Calculated properties

| formula | space group | method | remark | ΔH_mix relative to TiRh4Zn2Ga (P4/mmm) and TiRh4In2Ga (P4/mmm) [meV/atom] |
|---|---|---|---|---|
| Ti2Rh8Zn3InGa2 | I4/mmm, tetragonal | SG4 | doubtful: it includes the strain energy of another functional's geometry | 5.206 |